Calculated properties

Compound & System & Method & Remark & Intrinsic coercive field from the path's steepest slope (forward) [MV/cm] & Intrinsic coercive field from the path's steepest slope (backward) [MV/cm] \\
\hline
wurtzite AlN co-doped with Mg (16.7% of cation sites) and Ti (16.7% of cation sites) & ε = -3% (biaxial), (0001) film, Al$_{32}$Mg$_8$Ti$_8$N$_{48}$ SQS supercell, collective wurtzite-to-wurtzite inversion via the layered-hexagonal geometry & r2SCAN+rVV10 & this method missed its lab check; real films switch at far lower fields & 40.8 & 39.4 \\
ZrO$_2$ (polar orthorhombic Pca2₁) doped with La on 6.25% of the cation sublattice and charge-balanced by vacancies on 1.56% of O sites & Zr$_{30}$La$_2$O$_{63}$ SQS (one configuration), (001) film strained biaxially by -1%, collective polarization reversal, anions crossing the cation planes, Pbcm-mediated & r2SCAN+rVV10 & this method missed its lab check; real films switch at far lower fields & 14.7 & 13.7 \\
polar orthorhombic (Pca21) Hf0.5Zr0.5O2 with Zn on 3.12% of the cation sites and compensating vacancies on 1.56% of the O sites & (111) film at +2% biaxial strain, one quasi-random Zr16Hf15ZnO63 cell, uniform polarization reversal with oxygen crossing the cation planes, through Pbcm & DFT (LDA) & the same calculation in r2SCAN+rVV10 missed its lab check; real films switch at far lower fields & 18.0 & 16.7 \\
ZrO$_2$ in the polar orthorhombic Pca2_1 structure with S substituted on 3.12% of the anion sites & unstressed, Zr$_{32}$O$_{62}$S$_2$ simulation cell, uniform polarization switching through a tetragonal intermediate structure & DFT-PBEsol & the same calculation in r2SCAN+rVV10 missed its lab check; the tetragonal structure is distorted; real films switch at far lower fields & 17.0 & 15.3 \\
Sn-doped polar orthorhombic ZrO$_2$ (Pca2₁) with Sn on 6.25% of cation sites & biaxially strained (-2%) (111) film, single Zr$_{30}$Sn$_2$O$_{64}$ SQS, coherent polarization reversal through the tetragonal structure & DFT-r2SCAN & the same calculation in r2SCAN+rVV10 missed its lab check; real films switch at far lower fields & 9.4 & 9.5 \\
ZrO$_2$:(Mg,Ta) in the polar Pca2₁ phase, on 3.12% and 6.25% of cation sites respectively & stress-free boundary conditions, one quasirandom Zr$_{29}$Ta$_2$MgO$_{64}$ simulation cell, whole-cell polarization switching that swaps polar and spacer layers & DFT-r2SCAN & the same calculation in r2SCAN+rVV10 missed its lab check; another path to the same state is lower; real films switch at far lower fields & 10.5 & 10.2 \\
polar orthorhombic (Pca21) ZrO2 with Be on 3.12% of the cation sites and compensating vacancies on 1.56% of the O sites & (111) film at +2% biaxial strain, one quasi-random Zr31BeO63 cell, uniform polarization reversal with oxygen crossing the cation planes, through Pbcm & r2SCAN+rVV10 & this method missed its lab check; real films switch at far lower fields & 15.9 & 16.0 \\
w-ZnO:Be with Be at 8.33% of cation sites & ε = 0% (biaxial), (0001) film, Zn$_{44}$Be$_4$O$_{48}$ SQS supercell, collective wurtzite-to-wurtzite inversion via the layered-hexagonal geometry & DFT-r2SCAN & the same calculation in r2SCAN+rVV10 missed its lab check; real films switch at far lower fields & 29.9 & 30.0 \\